Calculated properties

Formula	Symmetry	Theory	Result
SrBi3O4Cl3	I4mm	r²SCAN with spin–orbit coupling	spin-orbit-induced spin splitting in the valence band 0.00 meV; conduction band spin-splitting energy 0.00 meV; spin-splitting parameter α of the conduction band 0.06 eV Å
Na$_{3}$CO$_{3}$F	R$\bar{3}$c, rhombohedral	r²SCAN with spin–orbit coupling	spin-orbit-induced spin splitting in the valence band 0.00 meV; spin-splitting parameter α of the valence band 0.00 eV Å; conduction band spin-splitting energy 0.00 meV; spin-splitting parameter α of the conduction band 0.00 eV Å
PbAlO$_{4}$B	Pbcn, orthorhombic	r²SCAN with spin–orbit coupling	spin-orbit-induced spin splitting in the valence band 0.00 meV; spin-splitting parameter α of the valence band 0.00 eV Å; conduction band spin-splitting energy 0.00 meV; spin-splitting parameter α of the conduction band 0.00 eV Å
TlPF$_{6}$	R$\bar{3}$m, rhombohedral	r²SCAN with spin–orbit coupling	spin-orbit-induced spin splitting in the valence band 0.00 meV; spin-splitting parameter α of the valence band 0.00 eV Å; conduction band spin-splitting energy 0.00 meV; spin-splitting parameter α of the conduction band 0.00 eV Å
HgCd2O2Cl2	C2/m	r²SCAN with spin–orbit coupling	spin-orbit-induced spin splitting in the valence band 0.00 meV; spin-splitting parameter α of the valence band 0.00 eV Å; conduction band spin-splitting energy 0.00 meV; spin-splitting parameter α of the conduction band 0.00 eV Å
Al$_{10}$MgO$_{16}$	R3m, rhombohedral	r²SCAN with spin–orbit coupling	spin-orbit-induced spin splitting in the valence band 0.00 meV; conduction band spin-splitting energy 0.00 meV
Ba$_{3}$SeF$_{3}$	R$\bar{3}$, rhombohedral	r²SCAN with spin–orbit coupling	spin-orbit-induced spin splitting in the valence band 0.00 meV; spin-splitting parameter α of the valence band 0.00 eV Å; conduction band spin-splitting energy 0.00 meV; spin-splitting parameter α of the conduction band 0.00 eV Å
C$_{18}$H$_{16}$O$_{2}$	P2$_{1}$/c, monoclinic	r²SCAN with spin–orbit coupling	spin-orbit-induced spin splitting in the valence band 0.00 meV; spin-splitting parameter α of the valence band 0.00 eV Å; conduction band spin-splitting energy 0.00 meV; spin-splitting parameter α of the conduction band 0.00 eV Å